Computed values

a fit to the RPA's screening (on r²SCAN's bands) gives Rb3Y2(AsO4)3 (space group C2/c, #15) a range-separation parameter of 1.32 Å⁻¹. the learned potential PET-MAD, at its own relaxed structure and not DFT's gives In2RuSe4 (space group P-3m1) a MLIP-relaxed volume of 25.99 Å³ per atom, a ML-potential energy of formation for structures optimised with the same potential of -0.526 eV per atom and a ML-potential decomposition energy (negative if stable, all structures relaxed with the same potential) of 94 meV atom⁻¹. r2SCAN meta-GGA gives SrTi3Au5 (space group P2_1/m, #11) an average volume per atom of 20.1 Å³ per atom. derived from DFT (r²SCAN) predicts that Cs12GaGe4NbS18 (space group Cm) (start: r²SCAN) has a band gap of the r2SCAN starting point for G0W0 of 0.94 eV. r²SCAN+rVV10 gives Ag2Hg2GeO5 (space group I4_1/amd, #141) a net magnetization of 0.00 μB/atom. r2SCAN meta-GGA gives CaZn2O3 (space group Cmc2_1, #36) an enthalpy of formation of -2.12 eV per atom. r²SCAN+rVV10 predicts that FrHgSb (space group P6_3/mmc, #194) has an incompressibility of 25 GPa. r²SCAN+rVV10 predicts that KBa4Bi3O (space group I4/mcm, #140) has a computed VBM–CBM gap of 1.06 eV. DFT (PBEsol) predicts that the (10-17) AcFeNi2 surface (space group R-3m, #166) has a surface energy σ of 1.54 J/m². r²SCAN+rVV10 gives MoAu5P4 (space group P4/mmm) a largest local moment of 0.41 Bohr magnetons, a saturation magnetisation μ_0M_s of 0.00 T, an abs(P(E_F)) of 0.00 % and an E(lowest non-FM order) − E(FM) of -11 meV per magnetic atom. diffusion Monte Carlo on cohesion (with LDA's fixed nodes, against r²SCAN) gives Be3Al2C3 (space group P3m1, #156) a ΔE_coh (DMC − DFT) of -0.19 eV per atom. r²SCAN+U+rVV10 predicts that CuRhO3 (space group P-1, #2) has an enthalpy of formation of -0.83 eV per atom. r2SCAN meta-GGA gives In4WO5 (space group P2_1, #4) a net magnetization of 0.00 μB/atom. DFT (PBEsol) predicts that Mg3Be13N11 (space group P63/mmc) has an enthalpy of formation of -1.07 eV per atom. r²SCAN+rVV10 gives RuIrTaSe6 (space group C2/m, #12) a net magnetization of 0.00 μB/atom. r2SCAN meta-GGA gives Ge2ON2 (space group Pnma, #62) an incompressibility of 40 GPa. r²SCAN+rVV10 gives BaYCuTe3 (space group Cmcm, #63) a modulus of elasticity in shear of 21 GPa and a Young modulus of 55 GPa. As measured, Si (Fd-3m) has a smallest direct gap of 3.4 eV (300 K) and a density of 2.33 g/cm³ (bulk). HSE06 hybrid DFT predicts that diamond cubic silicon has a computed E_g^dir of 3.31 eV, a mass per unit volume of 2.32 g/cc and an energy relative to competing phases of 0 meV atom⁻¹. HSE06 hybrid DFT gives Sr3IrO5 (space group C2/c, #15) a computed VBM–CBM gap of 1.50 eV. r²SCAN+U predicts that CuCrTiO4 (space group C2/m, #12) has an enthalpy of formation of -2.33 eV per atom. r2SCAN meta-GGA gives BiIn3Te6 (space group P-1) an enthalpy of formation of -0.40 eV per atom. r2SCAN meta-GGA gives the (110) facet of Mg2(CH2O2N)(BO3) (space group Ama2, #40) (remark: perhaps lowered by a distortion) a surface energy σ of 0.64 J/m². r²SCANh gives perovskite SrHfS3 (space group Pnma) a computed E_g^dir of 1.56 eV, a computed band gap in the presence of spin-orbit coupling of 1.56 eV, a mass per unit volume of 5.28 g/cc and an energy relative to competing phases of -20 meV atom⁻¹. r2SCAN meta-GGA gives Ti6IrCu (space group F4_132, #210) a mass per unit volume of 7.21 g/cc, an energy relative to competing phases of 13 meV atom⁻¹, a cohesion energy of 5.23 eV per atom and a total DOS at the Fermi energy of 0.80 per eV per atom.